Simulation summary

Task: estimate the PBEsol result for SrZnSb (strontium zinc antimonide) (C2/m, monoclinic).
Answer: aggregate shear-wave velocity VS 1.910 km s⁻¹ and Debye temperature ΘD from the average sound velocity 207.8 K

Task: estimate the PBEsol result for Sr2FeO2F2 (I4/mmm, tetragonal).
Answer: aggregate shear-wave velocity VS 3.214 km s⁻¹ and Debye temperature ΘD from the average sound velocity 440.4 K

Task: estimate the PBEsol result for Cu2CaSiS3Se (Cm).
Answer: aggregate shear-wave velocity VS 2.224 km s⁻¹ and Debye temperature ΘD from the average sound velocity 275.6 K

Q: What does HISS give for ZrCoNiSi2 (zirconium cobalt nickel silicide) (I-4m2, tetragonal)?
A: The aggregate shear-wave velocity VS is 4.103 km s⁻¹ and the Debye temperature ΘD from the average sound velocity is 567.9 K.

Q: What does PBEsol give for Cd2Hg4Te3SSe2 (P1, triclinic)?
A: The aggregate shear-wave velocity VS is 1.386 km s⁻¹ and the Debye temperature ΘD from the average sound velocity is 148.4 K.

Q: What does MACE-MPA-0 (machine-learned potential) give for Gd2Co2SiGe5 (Amm2, orthorhombic)?
A: The aggregate shear-wave velocity VS is 2.656 km s⁻¹ and the Debye temperature ΘD from the average sound velocity is 339.3 K.

Q: What does PBEsol give for YCd2PO6 (R-3, rhombohedral)?
A: The aggregate shear-wave velocity VS is 3.510 km s⁻¹ and the Debye temperature ΘD from the average sound velocity is 523.7 K.

Task: estimate the PBEsol result for K4Li4SeS3 (I4mm).
Answer: aggregate shear-wave velocity VS 2.827 km s⁻¹ and Debye temperature ΘD from the average sound velocity 334.5 K

Task: estimate the r2SCAN result for Ac4N2Se3 (C2/m, monoclinic).
Answer: aggregate shear-wave velocity VS 1.651 km s⁻¹ and Debye temperature ΘD from the average sound velocity 176.6 K

Q: What does LDA give for InAlGa2Sb4 (indium aluminum gallium antimonide) (Amm2, orthorhombic)?
A: The aggregate shear-wave velocity VS is 2.337 km s⁻¹ and the Debye temperature ΘD from the average sound velocity is 250.7 K.

Q: What does PBEsol give for NiVF6 (nickel vanadium fluoride) (R-3, rhombohedral) (remark: not the ground state)?
A: The aggregate shear-wave velocity VS is 2.938 km s⁻¹ and the Debye temperature ΘD from the average sound velocity is 416.0 K.

Q: What does PET-OMat-S (machine-learned potential) give for In2AlGaSe6 (indium aluminum gallium selenide) (P1, triclinic)?
A: The aggregate shear-wave velocity VS is 1.790 km s⁻¹ and the Debye temperature ΘD from the average sound velocity is 192.3 K.

Q: What does PBEsol give for ScCoC2 (scandium cobalt carbide) (Amm2, orthorhombic)?
A: The aggregate shear-wave velocity VS is 4.520 km s⁻¹ and the Debye temperature ΘD from the average sound velocity is 690.0 K.

Task: estimate the SevenNet-0 (machine-learned potential) result for intermetallic PdNi2ZnCd2 (I4mm, tetragonal).
Answer: aggregate shear-wave velocity VS 1.528 km s⁻¹ and Debye temperature ΘD from the average sound velocity 209.3 K

Task: estimate the Hartree-Fock result for MgCdSi2Sb2As2 (C2, monoclinic).
Answer: aggregate shear-wave velocity VS 2.938 km s⁻¹ and Debye temperature ΘD from the average sound velocity 319.2 K

Q: What does PBEsol give for LaNi2PN (Cmcm)?
A: The aggregate shear-wave velocity VS is 3.511 km s⁻¹ and the Debye temperature ΘD from the average sound velocity is 490.4 K.